{"compound": "NaO2Cl (1 0 0) surface", "space_group": "C2/c, #15", "system": "thickness t = 8.7 Å", "method": "HSE06", "E_surf [J/m^2]": 0.15}
{"compound": "FrKAg2Te2", "space_group": "P-3m1, #164", "system": "S at the Te position, sublattice concentration 1/8", "method": "HSE06", "calculated largest energy gap near the Fermi level [eV]": 1.137, "calculated E_LUMO − E_HOMO [eV]": 1.137}
{"compound": "La2CoRhO6 (11-20) surface", "space_group": "R-3, #148", "system": "thickness t = 11.2 Å", "method": "HSE06", "remark": "doubtful: it includes the strain energy of another functional's geometry", "E_surf [J/m^2]": 0.79}
{"compound": "La3Cu", "space_group": "Imm2", "system": "neutral Cu vacancy, 36-atom cell", "method": "r2SCAN", "remark": "doubtful: this method may have relaxed the cell to another structure than the given one", "mean density of states in a window of roughly ±0.4 eV centred on EF [states/eV per atom]": 1.203}
{"compound": "Mg2Rh2Al", "space_group": "P4/mbm", "system": "neutral Rh-on-Al antisite, 40-atom cell", "method": "optB86b-vdW", "mean density of states in a window of roughly ±0.4 eV centred on EF [states/eV per atom]": 0.352}
{"compound": "BiGaO3", "space_group": "P21/c", "system": "neutral O vacancy (next to 2 Ga), 40-atom cell, from the pure elements", "method": "LDA", "remark": "doubtful: it includes the strain energy of another functional's geometry", "energy of formation [eV]": 4.84}
{"compound": "HfZr3O", "space_group": "Pm-3m, #221", "method": "r2SCAN", "mean density of states in a window of roughly ±0.4 eV centred on EF [states/eV per atom]": 0.754, "VRH shear modulus G [GPa]": 74.50, "E_Hill [GPa]": 188.9, "second-order elastic constant C11 [GPa]": 208.9, "second-order elastic constant C12 [GPa]": 98.75, "second-order elastic constant C44 [GPa]": 91.21}
{"compound": "YAuSi (11-20) surface", "space_group": "P6_3mc, #186", "system": "thickness t = 8.5 Å", "method": "r2SCAN", "calculated Eg [eV]": 0.00}
{"compound": "MgSc2Se (11-20) surface", "space_group": "R-3m, #166", "system": "thickness t = 3.6 Å", "method": "r²SCAN+D3(BJ)-ATM", "E_surf [J/m^2]": 1.15}
{"compound": "chalcopyrite CuInS2", "space_group": "I-42d", "system": "Bi substituting for Cu, 1 in 8", "method": "r²SCAN+D3(BJ)", "substitution energy [eV]": 2.43}
{"compound": "montroydite (HgO)", "system": "Bi at the Hg position, sublattice concentration 1/16", "method": "MS-PBEl", "remark": "doubtful: it includes the strain energy of another functional's geometry", "substitution energy [eV]": -0.49}
{"compound": "Mn2Cr3AlSe8", "space_group": "R-3m", "system": "S substituting for Se (next to 3 Cr and 1 Mn), 1 in 16", "method": "vdW-DF-cx", "total spin moment ms of the cell [Bohr magnetons]": 38, "largest local spin magnetic moment μ_spin [Bohr magnetons]": 4.508}